First-principles data

HSE06 + Boltzmann transport with a constant mean free path predicts that tetragonal Sn3Mg5K2 (space group I4/mmm, tetragonal) (r2SCAN structure) (remark: not checked against measurements) has a transverse orbital magnetoresistance Δρ/ρ (averaged over three axes, with field times mean free path at 100 T nm) of 7.3 %, a transverse orbital magnetoresistance Δρ/ρ (averaged over three axes, with field times mean free path at 1000 T nm) of 160 %, a longitudinal orbital magnetoresistance Δρ/ρ (averaged over three axes, with field times mean free path at 100 T nm) of 2.5 % and a longitudinal orbital magnetoresistance Δρ/ρ (averaged over three axes, with field times mean free path at 1000 T nm) of 20 %.
ωB97M-V//r2SCAN+rVV10 gives BuSH adsorbed on Si0.5Ge0.5(100)-(2×1), with one H on each dimer atom (coverage 0.82 per nm², intact) (remark: not checked against measurements; one random arrangement of the alloy) an adsorption energy (negative if bound) of -0.49 eV.